Simulation summary

Calculations on the Σ7 (321)[-111] symmetric tilt grain boundary in L12 Al3Sc with PBEsol (remark: not checked against measurements) yield a specific grain boundary energy of 1.104 J m⁻².

Calculations on the [010] symmetric tilt grain boundary with (103) boundary plane in C11b WSi2 with PBEsol (remark: not checked against measurements) yield a specific grain boundary energy of 0.827 J m⁻².

With r2SCAN, we obtain for the (30-32) twin boundary in WC-type WC (remark: not checked against measurements) an interfacial energy of the grain boundary of 3.554 J m⁻² and an excess volume per unit area of 0.13 Å.

Calculations on the Σ55 (9-52)[11-2] symmetric tilt grain boundary in bcc Mo with RPBE (remark: the same calculation in r2SCAN missed its lab check) yield a specific grain boundary energy of 1.986 J m⁻².

Calculations on the Σ67(972)[-111] symmetric tilt grain boundary of fcc Rh with RPBE (remark: the same calculation in r2SCAN missed its lab check) yield a specific grain boundary energy of 1.401 J m⁻².

Calculations on the hcp Ti (21-34) twin boundary with r2SCAN (remark: this method missed its lab check) yield an interfacial energy of the grain boundary of 0.786 J m⁻² and an excess volume per unit area of 0.07 Å.

Calculations on the Σ17 (223)[1-10] symmetric tilt grain boundary in fcc Ir with PBEsol (remark: the same calculation in r2SCAN missed its lab check) yield a specific grain boundary energy of 1.504 J m⁻².

Calculations on the Σ29 (423)[11-2] symmetric tilt grain boundary in bcc Nb with RPBE (remark: the same calculation in r2SCAN missed its lab check) yield a specific grain boundary energy of 1.052 J m⁻².

With PBEsol, we obtain for the asymmetric tilt GB with tilt axis [110], misorientation angle 34.3° and boundary planes (-6 6 5) and (1 -1 -3) in CsCl-type NiAl (remark: not checked against measurements; a lower structure may exist) an interfacial energy of the grain boundary of 1.07 J m⁻².

Calculations on the Σ31 (651)[-111] symmetric tilt grain boundary in diamond-cubic Si with PBEsol (remark: not checked against measurements; may depend on the cell's size) yield a specific grain boundary energy of 0.510 J m⁻².

Calculations on the (10-14) symmetric tilt grain boundary about the [1-210] axis in hcp Hf with r2SCAN (remark: this method missed its lab check) yield an interfacial energy of the grain boundary of 0.87 J m⁻² and an excess volume per unit area of 0.14 Å.

Calculations on the Σ3 (11-1)/(-1-15)[1-10] asymmetric tilt grain boundary in rock-salt TaC with r2SCAN (remark: not checked against measurements) yield an interfacial energy of the grain boundary of 2.075 J m⁻² and an excess volume per unit area of 0.35 Å.

Calculations on the (30-32)[1-210] symmetric tilt grain boundary in AlB2-type TiB2 with PBEsol (remark: not checked against measurements) yield a specific grain boundary energy of 2.646 J m⁻².

With RPBE, we obtain for the Σ3 (111)[1-10] symmetric tilt grain boundary in fluorite CoSi2 (remark: not checked against measurements; may include another fault beside the boundary; a lower structure may exist) a specific grain boundary energy of 0.838 J m⁻².

With r2SCAN, we obtain for the Σ5 (210)[001] symmetric tilt grain boundary in CsCl-type RhAl (remark: not checked against measurements) an interfacial energy of the grain boundary of 1.694 J m⁻² and an excess volume per unit area of 0.42 Å.

Calculations on the asymmetric 51.7° grain boundary (6 -8 5)/(2 0 -1) (Σ25) in CsCl-type RuAl with r2SCAN (remark: not checked against measurements) yield an interfacial energy of the grain boundary of 1.69 J m⁻².

Calculations on the (-122) twin boundary in monoclinic HfO2 with PBEsol (remark: not checked against measurements) yield a specific grain boundary energy of 0.983 J m⁻².

With RPBE, we obtain for the (33-61) twin boundary in MoP of WC structure type (remark: not checked against measurements) a specific grain boundary energy of 1.776 J m⁻².

Calculations on Σ3 (112)[1-10] STGB in fcc Cu with PBEsol (remark: the same calculation in r2SCAN missed its lab check) yield a specific grain boundary energy of 0.678 J m⁻².

With PBEsol, we obtain for the Σ13 (0001) twist grain boundary in hcp Ru (remark: the same calculation in r2SCAN missed its lab check) a specific grain boundary energy of 1.206 J m⁻².

With r2SCAN, we obtain for the Σ77 (8-23)[11-2] symmetric tilt grain boundary in fcc Al (remark: this method missed its lab check) an interfacial energy of the grain boundary of 0.577 J m⁻² and an excess volume per unit area of 0.35 Å.

With r2SCAN, we obtain for the Σ51 (117)[1-10] symmetric tilt grain boundary in rock-salt HfN (remark: not checked against measurements) an interfacial energy of the grain boundary of 1.761 J m⁻² and an excess volume per unit area of 0.97 Å.

With PBEsol, we obtain for the asymmetric 33.6° grain boundary (-2 -13 5)/(-3 -3 2) (Σ33) in CsCl-type IrAl (remark: not checked against measurements; a lower structure may exist) an interfacial energy of the grain boundary of 1.45 J m⁻².

Calculations on the asymmetric 105° (3 -1 -4)/(-1 -5 4) GB in C54-phase TiSi2 (in the a<b<c setting) with RPBE (remark: not checked against measurements) yield an interfacial energy of the grain boundary of 1.36 J m⁻².